{"compound": "Ti4O5", "space_group": "I4/m", "method": "DFT (r2SCAN)", "cell volume per atom [Å³ per atom]": 10.0}
{"compound": "SrBi2HfO6", "space_group": "R3", "system": "under 9 GPa", "method": "hybrid DFT (HSE06)", "cell volume per atom [Å³ per atom]": 14.3}
{"compound": "Ti2AlN", "space_group": "R-3m", "method": "r2SCAN+rVV10", "cell volume per atom [Å³ per atom]": 13.1}
{"compound": "SbAsO2F2", "space_group": "P1", "method": "rVV10", "cell volume per atom [Å³ per atom]": 16.8}